First-principles data

We ran DFT-PBE on orthorhombic OsS2 in Pnnm, #58 and found that its formation energy is -0.35 eV per atom. When OsS2 (Pa-3) is measured, the formation enthalpy is -35.3 kcal/mol (298 K).
We ran DFT-PBE on tetragonal KAlSe2 in I4/mcm, #140 and found that its crystallographic density D_x is 3.42 g/cm³ and its crystal binding energy relative to isolated atoms is 3.51 eV per atom.
When monoclinic Cs3Na2Ni2F12 in Cm, #8 is calculated with r2SCAN+U (remark: the magnetic order is undecided), the highest magnetic moment on any atom is 0.90 μ_B, the spontaneous magnetization is 0.04 T and the energy by which FM order is favored over the best competing order is 0.0 meV per magnetic atom.
We ran DFT-PBE on triclinic Mg2Hf3Ta2O13 in P1, #1 and found that its formation energy is -3.05 eV per atom.
We ran DFT-HSE06 on TiB4O8 in I-42m and found that its mean atomic volume is 15.4 A^3/atom.
When tetragonal Ti2Ni2InSb in P-4m2, #115 is calculated with DFT-PBE, the total magnetic moment per atom is 0.00 μB/atom.
We ran DFT-PBE on Gd3Bi3O8Cl2 in P4mm and found that its crystallographic density D_x is 7.67 g/cm³, its ΔE vs. competing phases is 18 meV atom⁻¹ and its crystal binding energy relative to isolated atoms is 5.21 eV per atom.
We ran DFT-r2SCAN on ScNi2As2 in I4/mmm and found that its rigidity modulus is 35 GPa and its Young's modulus is 95 GPa.
We ran r2SCAN+rVV10 on Hg3Se2Cl2 in I213 and found that its total magnetic moment per atom is 0.00 μB/atom.
We ran r2SCAN+U on tetragonal Sr3FeRuO7 in I4mm, #107 and found that its highest magnetic moment on any atom is 3.83 μ_B, its spontaneous magnetization is 0.00 T, its absolute spin polarisation at the Fermi level is 0.0 % and its energy by which FM order is favored over the best competing order is -22 meV per magnetic atom.
When NaAlSi2O6 jadeite is calculated with DFT-PBE, the calculated energy gap is 5.25 eV.
When cubic KU2O6 in Fm-3m, #225 is calculated with r2SCAN+U, the formation energy is -3.16 eV per atom.